DFT-HSE06 predicts that LiOsF<sub>6</sub> in P312 has a lowest optical phonon at the zone centre (negative if imaginary) of 119.7 cm⁻¹. DFT-PBEsol predicts that Na<sub>4</sub>H<sub>4</sub>TeS<sub>3</sub> in Cm (remark: doubtful: two programs disagree under PBEsol) has a lowest optical phonon at the zone centre (negative if imaginary) of -266.4 cm⁻¹. rigid-ion Morse (force field) gives ZnSnO<sub>3</sub> in R32 a lowest optical phonon at the zone centre (negative if imaginary) of 114.0 cm⁻¹. DFT-r2SCAN predicts that ordered SrMgSi<sub>0.5</sub>Ge<sub>0.5</sub> in P4mm ([110] axis strained uniaxially by -1.5%) has a lowest optical phonon at the zone centre (negative if imaginary) of 95.59 cm⁻¹. DFT-r2SCAN gives Ta<sub>5</sub>Cr in C2/m ([001] axis strained uniaxially by -2%) a lowest optical phonon at the zone centre (negative if imaginary) of 101.6 cm⁻¹. DFT-PBEsol predicts that InGa<sub>2</sub>P<sub>2</sub>As in I-4m2 (at 1.5 GPa) has a lowest optical phonon at the zone centre (negative if imaginary) of 68.02 cm⁻¹, a mean lattice thermal conductivity at 300 K of 33.01 W/(m K), a lattice thermal conductivity across the c axis at 300 K of 35.55 W/(m K) and a mean lattice thermal conductivity at 300 K with a single isotope of each element of 33.52 W/(m K). DFT-PBEsol gives FeTe in P6<sub>3</sub>/mmc (with the lattice vectors of PdTe) a lowest optical phonon at the zone centre (negative if imaginary) of -94.57 cm⁻¹. DFT-PBEsol predicts that CsCa<sub>2</sub>InCl<sub>6</sub> in R3 has a lowest optical phonon at the zone centre (negative if imaginary) of 31.36 cm⁻¹, a mean electronic relative permittivity of 3.175, a long-wavelength refractive index (mean over directions) of 1.782 and a birefringence (extraordinary less ordinary index) of -0.022. PET-MAD-S 1.6 (machine-learned potential) predicts that RbLiZrF<sub>6</sub> in P312 has a lowest optical phonon at the zone centre (negative if imaginary) of 67.29 cm⁻¹. DFT-PBEsol predicts that Ti<sub>2</sub>Cu<sub>2</sub>C in R-3m has a lowest optical phonon at the zone centre (negative if imaginary) of 90.30 cm⁻¹. DFT-PBEsol gives CoMo<sub>3</sub> in Immm ([001] axis strained uniaxially by -0.5%) a lowest optical phonon at the zone centre (negative if imaginary) of 123.9 cm⁻¹. DFT-r2SCAN predicts that HfAlC<sub>2</sub> in P4/mmm (+2.4% strain along the [001] axis, no transverse cell relaxation) has a lowest optical phonon at the zone centre (negative if imaginary) of 150.7 cm⁻¹. DFT-HSE06 predicts that AgCuIn2Te4 in I-4 (at 1 GPa) has a lowest optical phonon at the zone centre (negative if imaginary) of 39.64 cm⁻¹. HSE12s gives AuBO<sub>2</sub> in Fmmm a lowest optical phonon at the zone centre (negative if imaginary) of 87.46 cm⁻¹. DFT-r2SCAN gives Cd<sub>4</sub>SnTe<sub>5</sub> in R-3m (with the lattice vectors of Pb<sub>4</sub>SnTe<sub>5</sub>) a lowest optical phonon at the zone centre (negative if imaginary) of -59.06 cm⁻¹. DFT-HSE06 gives GeMn2SiY in #107 (remark: doubtful) a lowest optical phonon at the zone centre (negative if imaginary) of 142.4 cm⁻¹. DFT-r2SCAN predicts that Y2TeSeF2 in C2/m (-0.5% biaxial strain in the (010) plane) has a lowest optical phonon at the zone centre (negative if imaginary) of 31.80 cm⁻¹, a mean electronic relative permittivity of 5.766 and a long-wavelength refractive index (mean over directions) of 2.401. PET-OMat-S (machine-learned potential) predicts that CaLaAgTe3 in P21/m has a lowest optical phonon at the zone centre (negative if imaginary) of 38.19 cm⁻¹, a mean lattice thermal conductivity at 300 K of 1.050 W/(m K) and a mean lattice thermal conductivity at 300 K with a single isotope of each element of 1.056 W/(m K). DFT-r2SCAN predicts that SrCu<sub>2</sub>O<sub>2</sub> in I4<sub>1</sub>/amd (+1.5% biaxial strain parallel to (001)) has a lowest optical phonon at the zone centre (negative if imaginary) of 63.11 cm⁻¹, a mean lattice thermal conductivity at 300 K of 2.132 W/(m K), a lattice thermal conductivity across the c axis at 300 K of 1.952 W/(m K), a lattice thermal conductivity along the c axis at 300 K of 2.493 W/(m K) and a mean lattice thermal conductivity at 300 K with a single isotope of each element of 2.143 W/(m K). DFT-PBEsol gives SiC in Imm2 (-0.8% biaxial strain parallel to (100)) a lowest optical phonon at the zone centre (negative if imaginary) of 238.3 cm⁻¹, a mean lattice thermal conductivity at 300 K of 214.2 W/(m K) and a mean lattice thermal conductivity at 300 K with a single isotope of each element of 232.0 W/(m K). In the lab, unstrained SiC (4H, P63mc) shows a thermal conductivity of 4.9 W/(cm K), or 490 W/(m K) (300 K). DFT-HSE06 predicts that L21 Fe<sub>2</sub>GaV ((001)-plane biaxial strain: -2.25%, cell clamped out of plane) has a lowest optical phonon at the zone centre (negative if imaginary) of 242.4 cm⁻¹. DFT-PBEsol gives ordered Ga<sub>0.5</sub>Al<sub>0.5</sub>As<sub>0.5</sub>Sb<sub>0.5</sub> in Pmc2<sub>1</sub> (-0.5% biaxial strain parallel to (100)) a lowest optical phonon at the zone centre (negative if imaginary) of 44.69 cm⁻¹. DFT-PBEsol gives AlPO<sub>2</sub>S<sub>2</sub> in P1 a lowest optical phonon at the zone centre (negative if imaginary) of 97.24 cm⁻¹. DFT-HSE06 predicts that AuAgIn3Sn in Pmm2 has a lowest optical phonon at the zone centre (negative if imaginary) of 48.48 cm⁻¹. DFT-HSE06 gives Rb<sub>2</sub>LiBi in Cmcm (-1% biaxial strain parallel to (001)) a lowest optical phonon at the zone centre (negative if imaginary) of 38.40 cm⁻¹. DFT-r2SCAN predicts that BaSrInAsO<sub>6</sub> in F-43m has a lowest optical phonon at the zone centre (negative if imaginary) of -65.05 cm⁻¹ and a birefringence (extraordinary less ordinary index) of 0.000. DFT-r2SCAN gives LiNbS<sub>3</sub> in R3c a lowest optical phonon at the zone centre (negative if imaginary) of 85.23 cm⁻¹. DFT-r2SCAN gives L21 Co<sub>2</sub>FeAl (-3% biaxial strain parallel to (001)) a lowest optical phonon at the zone centre (negative if imaginary) of 251.5 cm⁻¹. DFT-r2SCAN predicts that BaTiO3 in R-3 has a lowest optical phonon at the zone centre (negative if imaginary) of 110.0 cm⁻¹, a mean electronic relative permittivity of 4.523, a long-wavelength refractive index (mean over directions) of 2.127 and a birefringence (extraordinary less ordinary index) of -0.145. In experiments on BaTiO3 (P4mm), the electronic permittivity is 5.8 (from n squared), the refractive index is 2.365 (at 546 nm) and the size of the birefringence is 0.097 (single crystal, at 450 nm). r²SCAN+D3(BJ) gives ordered In<sub>0.75</sub>Ga<sub>0.25</sub>Se<sub>0.5</sub>S<sub>0.5</sub> in Cm (at 3 GPa) a lowest optical phonon at the zone centre (negative if imaginary) of 50.87 cm⁻¹. PET-MAD-S 1.6 (machine-learned potential) gives Na<sub>3</sub>Ba<sub>2</sub>CaP<sub>2</sub>As in Amm2 a lowest optical phonon at the zone centre (negative if imaginary) of 70.43 cm⁻¹. MACE-MPA-0 (machine-learned potential) predicts that HfNb2Au9 in P-3m1 (on the lattice of Nb2VAu9) has a lowest optical phonon at the zone centre (negative if imaginary) of -39.17 cm⁻¹.